* HfS2-supported HfSSe layer (Se-Hf-S bottom to top) under the AbC AcB → AbC BaC sliding transition, atomic planes listed from the bottom, A/B/C for anions, layers strained to share one in-plane unit cell: LDA (remark: not checked against measurements) peak shear stress τ_max, sliding from the AbC AcB stacking 281 MPa
* antiparallel CdI2-type ZnBr2 bilayer sliding from AbC AcB to AbC BaC stacking, stacking written from the bottom layer up, anion sites capitalized: r²SCAN+rVV10 (remark: not checked against measurements; rough, as the fitted sliding curve is poor; the shear stress is rough) interlayer shear strength 216 MPa
* a bilayer of ZrSSe (S-Zr-Se from the bottom) on SnSe2 sliding from AbC AcB to AbC BaC stacking, sites lettered from the bottom, anions in capitals, strained to a common lattice: LDA (remark: not checked against measurements) peak shear stress τ_max, sliding from the AbC BaC stacking 398 MPa
* bilayer of α-In2Se3-type In2S3 (fourfold side down) sliding from AbBcA BaAcB to AbBcA CbBaC stacking, stacking written from the bottom layer up, anion sites capitalized: rev-vdW-DF2 (remark: not checked against measurements; rough, as the gap is nearly or fully closed; a layer's own planes slip at some shifts, so it may keep its form only by symmetry) peak interlayer shear stress (out of AbBcA BaAcB stacking) 344 MPa
* ZrS2-supported HfSSe layer (Se-Hf-S bottom to top) under the AbC AcB → AbC BaC sliding transition, atomic planes listed from the bottom, A/B/C for anions, layers strained to share one in-plane unit cell: LDA (remark: not checked against measurements) peak shear stress τ_max, sliding from the AbC AcB stacking 302 MPa
* a bilayer of GaSe-type Ga2SSe (S-Ga-Ga-Se from the bottom) on HfS2 sliding from AbC AccA to AbC BaaB stacking, sites lettered from the bottom, anions in capitals, strained to a common lattice: LDA (remark: not checked against measurements) theoretical interfacial shear strength for sliding out of AbC AccA stacking 393 MPa